Simulation summary

Compound & Symmetry & Theory & Spin splitting at the valence edge in r2SCAN [meV] & Rashba coefficient of the valence edge in r2SCAN [eV Å] & Spin splitting at the conduction edge in r2SCAN [meV] & Rashba coefficient of the conduction edge in r2SCAN [eV Å] & Valley splitting of the valence edge in r2SCAN [meV] \\
\hline
La2O2Te & I4/mmm & r2SCAN with spin-orbit coupling & 0.000 & 0.00 & 0.000 & 0.00 & 0.000 \\